Computed values

formula, space group, case, functional, WF [eV]
Ti₆IrGa(111) surface, #200, -, PBEsol, 3.5
Co₂Rh₂Be₃Si(112) surface, #115, NM calculation, r2SCAN, 4.9
Lu₂Nb₄Ga₃C₃(110) surface, #63, -, r2SCAN, 3.5
Hf₃ZnN(111) surface, #221, -, r2SCAN, 4.5
Ru₄Be₃Si(112) surface, #123, -, r2SCAN, 4.9
Ta₅Ga₂N(114) surface, #139, -, r2SCAN, 4.0
HoNi₄Al(100) surface, #65, NM calculation, r2SCAN, 4.0
ThTa₃Ni₂(303̄1) surface, #191, NM calculation, r2SCAN, 3.9
TaNb₆W₃(201̄) surface, #11, -, r2SCAN, 3.8
Ti₃P(150) surface, #82, -, r2SCAN, 3.6
LaErIr2, P4/mmm, (210) surface, PBEsol, 3.1
Sc₆Tl₂O(111) surface, #225, -, r2SCAN, 3.8
Ti₃MoN(110) surface, #221, -, r2SCAN, 3.3
HfNi₂Si₂(103) surface, #139, NM calculation, PBEsol, 4.5
Tc₄N(101) surface, #10, -, r2SCAN, 4.3
TmNi₂RuBe₂(021) surface, #65, NM calculation, LDA, 4.4
MgZr₃N(111) surface, #221, -, r2SCAN, 4.2
Er₂RuIr(331) surface, #225, -, r2SCAN, 3.6
Zr3P, P42/n, (510) surface, r2SCAN, 3.4
Ta₃W₂SiB₂(100) surface, #108, -, r2SCAN, 4.2
MgPd₂(101) surface, #139, -, r2SCAN, 4.3
ErIr₂Pt(221) surface, #123, -, PBEsol, 4.6
Pd₄P(100) surface, #65, -, r2SCAN, 4.7
Zr₂Te(303̄2) surface, #189, -, r2SCAN, 3.7
ThNi₂RuBe₂(111) surface, #65, NM calculation, r2SCAN, 4.0
Y₂InGe₂(210) surface, #127, -, r2SCAN, 3.9
Lu₂Ti₄Ga₃N₃(010) surface, #63, -, PBEsol, 3.9
Th4Cr2Ni2Si6CSe2, I4/mmm, (001) surface, r2SCAN, 4.4